NbZrGe2S8 in Immm, orthorhombic; MACE-MPA-0 (machine-learned potential); lowest zone-center optical phonon frequency (negative if imaginary): -89.47 1/cm